Calculated properties

PBEsol on HSE06 geometries gives Cl on O's site in monoclinic ZrO2 (P21/c) (charge +2, spin 1/2, on the O site with 3 Zr at a mean 2.09 Å, about C1 symmetry, nucleus: Zr with 7 O at 2.06 to 2.30 Å and 1 Cl at 2.95 Å, 2.19 Å from the atom with the most spin) (remark: this charge is never the stable one; the isotropic part is numerically unsure by about 3 MHz; the isotropic part lacks core polarization) an isotropic hyperfine parameter a for zirconium-91 of 4.71 MHz.